DFT results

Task: estimate the DFT (PBEsol) result for the Ruddlesden-Popper phase Ca3Sn2O7 (at equilibrium lattice parameters) (remark: not checked against measurements).
Answer: energy relative to 2 perovskite CaSnO3 + 1 rock-salt CaO 73.6 meV per formula unit